Zr2WNi [P4/mmm] | r2SCAN | real dielectric function ε_1(633 nm): -2.0 | ε_2 at 633 nm: 26
Ta2Se2S [P21/m] | r2SCAN | principal EFG component V_zz at the S site: 2.24 ×10²¹ V/m² | η of the EFG at S: 0.78 | size of the S NMR quadrupolar coupling C_Q: 3.76 MHz | highest zero-field quadrupole resonance frequency of the S nuclei: 2.06 MHz
ordered Au2Ga0.5Al0.5 [P4/mmm] | r2SCAN | resistivity–mean free path product along the worst axis: 15.3 ×10⁻¹⁶ Ω m²
C4H17B11 [P21/m] | r²SCAN+rVV10 | b-axis hole mass m_h,b: 1.5 m0 | effective mass of holes in the [101] direction: 2.2 m0